DFT (PBEsol) gives B2Al4P5As (P3m1) (+1.5% biaxial strain in the (0001) plane) (remark: without LO-TO splitting) a highest Γ-point phonon frequency of 705 cm-1.
HSE06 hybrid DFT predicts that intermetallic ZrVAl2 (P4/mmm) (remark: without LO-TO splitting) has a highest Γ-point phonon frequency of 339 cm-1.
GFN1-xTB (tight binding) predicts that the titanium nitride Ti2N (P-3m1) (+1.2% shear strain between [11-20] and [1-100]) (remark: without LO-TO splitting) has a highest Γ-point phonon frequency of 365 cm-1.
MACE-MPA-0 (machine-learned potential) gives intermetallic Cu5Al (F-43m) (remark: without LO-TO splitting) a highest Γ-point phonon frequency of 367 cm-1.